The ligand transfer F* + SiCl3(CH3) → Cl* + SiFCl2(CH3), which hands Cl to a top Hf atom (originally bonded to 6 F) on (100)-oriented HfF<sub>4</sub> surface (1.52 nm² cell) was studied in rev-vdW-DF2//r2SCAN+rVV10 (remark: r2SCAN+rVV10 missed its lab check on barriers; a more strongly bound state lies off this path), where its overall energy barrier, desorption included (largest energy rise from any state to any later state) equals 0.80 eV. W on Hf's site next to a vacancy of O in HfZrO4 [Pc] (polar orthorhombic phase, Hf and Zr in alternate (001) planes, charge 0, spin 1, on the O site with 2 Hf and 2 Zr at a mean 2.19 Å, about C1 symmetry, nucleus: Hf with 7 O at 2.05 to 2.25 Å, 3.49 Å from the atom with the most spin) was studied in DD-PBE0 on HSE06 geometries, where its net unpaired spin inside the atomic Voronoi polyhedron equals 0.005 electrons. Within r2SCAN-D4/SMD//B3LYP-D4, the Mo-O hydrolysis step in acidic wet etching of MoO<sub>3</sub> (modeled by the MoO<sub>2</sub>(OH)-OMoO<sub>2</sub>OH cluster) with aqueous H<sub>3</sub>O⁺ (3 further explicit waters, etchant at 1 mol/L, hydrolysis) (remark: this method missed its lab check; includes the metal's uptake of water; the metal may hold too few waters; forms with a further bridge, which can be much lower, were left out) is found to have a ΔG(separated reactants → reactant complex) at 25 °C of 18.6 kJ mol⁻¹, a ΔG‡ (Mo–O cleavage, 25 °C, vs. separated reactants) of 54.8 kJ mol⁻¹ and a Gibbs free energy of the product complex relative to the separated reactants at 25 °C of 47.2 kJ mol⁻¹. Within LAK on r2SCAN geometries, an O atom (bonded to 2 In and 1 Ga; 3.81 Å from the defect) at interstitial H (charge -1; as H on metal; nearest metals In at 1.8 Å, In at 2.1 Å, In at 3.1 Å, Ga at 3.3 Å and Ga at 3.3 Å) in a-In-Ga-O (cation ratio In:Ga = 1:1) (remark: such values missed their lab check; a learned potential made the glass; usually not the lowest form at this charge; includes a lasting rearrangement of the glass) is found to have a ¹⁷O quadrupolar coupling constant C_Q of 5.01 MHz. Within r2SCAN+rVV10//rev-vdW-DF2, solid Zr(C9H15N2Si)4 (C9H15N2Si has SMILES Cc1cc[n-]c(=N[Si](C)(C)C)c1) (molecular crystal, space group P-1, 4 formula units per primitive cell) (remark: the same calculation in rev-vdW-DF2 missed its lab check on differences between like compounds) is found to have a sublimation energy at 0 K without ZPE of 187.6 kJ mol⁻¹ and a ΔH<sub>subl</sub> at 298 K (est., static energy less 2RT) of 182.7 kJ mol⁻¹. Vanadium at the Si position in tetragonal ZrSiO<sub>4</sub> (zirconium silicate) [I4<sub>1</sub>/amd, No. 141] was studied in DFT-HSE06 (remark: a charge may not be stable; the carriers may be the host's own; this method missed its lab check), where its lowest stable defect charge state equals -2 e. Within RPBE at r2SCAN's lattice, the H–Ti complex (H<sub>i</sub>–Ti<sub>Al</sub>) in wurtzite aluminum nitride [P6<sub>3</sub>mc, No. 186] (charge -1, Cs symmetry, local vibrational mode: the 3rd highest of 3) is found to have a harmonic vibrational frequency of 1204 cm^-1. the reactant complex of the gas-phase abstraction Sc(Me-amd)3 + CH3 → Sc(CH3NC(CH2)NCH3)(Me-amd)2 + CH4 (doublet; Me-amd: N,N'-dimethylacetamidinate) was studied in ωB97X-D3(BJ), where its relative entropy at 298 K and 1 bar (vs. separated reactants) equals -93.0 J/(mol K), its overall charge on the first reactant's atoms by Hirshfeld (stockholder) partitioning equals -0.03 e and its net unpaired spin population on the atoms from the first reactant equals 0.05. oxygen diffusion along the CSL heterointerface of Cu(111) and Al-terminated α-phase Al<sub>2</sub>O<sub>3</sub>(0001) (matched at 13:4 surface cells, rotated by 13.9°, Al2O3 strained by -4.2% and -4.2%) was studied in RPBE (remark: the same calculation in r2SCAN missed its lab check; an idealized interface; the cell's two interfaces act on each other across the thin layer), where its E<sub>seg</sub> relative to the most stable bulk Cu site (negative = bound) equals -2.77 eV. The Mo–Mg complex (Mo<sub>In</sub>–Mg<sub>In</sub>) in cubic indium oxide (charge +2, on the In site with 6 O at 2.18 Å and the In site with 6 O at 2.13 to 2.23 Å, atom: O with 1 Mo at 1.82 Å and 2 In at 2.33 to 2.43 Å, 1.8 Å from the defect) was studied in r2SCAN ΔSCF (remark: such values missed their lab check), where its O 1s binding energy shift with respect to the pristine bulk equals 1.55 eV, its initial-state O 1s binding-energy shift with respect to the pristine crystal equals 1.89 eV and its final-state term of the O 1s CLS (referenced to the defect-free bulk) equals -0.34 eV. Within r2SCAN+rVV10, single Zr atom on unsupported 1H-phase MoTe<sub>2</sub> monolayer with one substitutional O at an upper-face Te site (remark: this method missed its lab check; at its deepest site the atom has taken the place of one Mo, which it pushed off) is found to have a binding energy at the most stable site, relative to the free atom (positive = bound) of 6.29 eV, an energy relative to bulk Zr at its deepest site of -0.34 eV and an energy change from an adatom on the pristine sheet to the most stable site of -4.05 eV. Within rev-vdW-DF2, Ni(iPr-dad)2 adsorbed on Al-terminated Ni2Al3(10-11) (iPr-dad: 1,4-diisopropyl-1,4-diazabutadiene) (remark: this method missed its lab check) is found to have an adsorption energy, with more negative values meaning stronger binding of -2.54 eV and a formation energy relative to Ni(s), CH<sub>4</sub>(g), NH<sub>3</sub>(g) and H<sub>2</sub>(g) of 13.21 eV.